- diamond cubic Si [Fd-3m], interstitial N next to interstitial O, charge 0, spin 1/2, about Cs symmetry, nucleus: Si with 1 O at 1.64 Å, 1 N at 1.74 Å and 2 Si at 2.32 to 2.33 Å, 2.94 Å from the atom with the most spin: HSE06 (remark: this charge is never the stable one; the isotropic part lacks core polarization) ²⁹Si HFC Axx (principal value of smallest magnitude) -28.7 MHz, middle principal silicon-29 HFC value by magnitude -29.0 MHz, largest-magnitude principal component of A(²⁹Si) -35.0 MHz
- 4H-silicon carbide [P6_3mc, No. 186], oxygen–oxygen defect pair (O(C)–O(i)), 4H polytype, charge +1, spin 1/2, on the hexagonal site of C, about Cs symmetry, nucleus: Si with 4 C at 1.88 to 1.90 Å, 3.05 Å from the atom with the most spin, mean of 2 alike: HSE06 (remark: this charge is never the stable one; the isotropic part lacks core polarization) ²⁹Si HFC Axx (principal value of smallest magnitude) -18.8 MHz, middle principal silicon-29 HFC value by magnitude -19.4 MHz, largest-magnitude principal component of A(²⁹Si) -21.5 MHz
- α-quartz silicon dioxide [P3_221, No. 154], phosphorus incorporated on the silicon sublattice (PSi), charge 0, spin 1/2, about C2 symmetry, nucleus: Si with 4 O at 1.61 to 1.62 Å, 3.02 Å from the atom with the most spin, mean of 2 alike: HSE06 (remark: this charge is never the stable one; the isotropic part lacks core polarization) ²⁹Si HFC Axx (principal value of smallest magnitude) 0.93 MHz, middle principal silicon-29 HFC value by magnitude 3.81 MHz, largest-magnitude principal component of A(²⁹Si) 4.57 MHz
- beta-silicon nitride, phosphorus incorporated on the nitrogen sublattice (PN), charge +1, spin 1/2, on the N site with 3 Si at a mean 1.73 Å, about C3h symmetry, nucleus: Si with 4 N at 1.72 to 1.73 Å, 4.38 Å from the atom with the most spin, mean of 6 alike: HSE06 (remark: this charge is never the stable one; the isotropic part lacks core polarization) ²⁹Si HFC Axx (principal value of smallest magnitude) -0.32 MHz, middle principal silicon-29 HFC value by magnitude -0.42 MHz, largest-magnitude principal component of A(²⁹Si) -1.07 MHz
- Si2N2O [Cmc21], Ti on Si's site, charge -1, spin 1/2, about C1 symmetry, nucleus: Si with 1 O at 1.63 Å and 3 N at 1.67 to 1.74 Å, 3.02 Å from the atom with the most spin: HSE06 (remark: the isotropic part lacks core polarization) ²⁹Si HFC Axx (principal value of smallest magnitude) -12.3 MHz, middle principal silicon-29 HFC value by magnitude -12.6 MHz, largest-magnitude principal component of A(²⁹Si) -16.0 MHz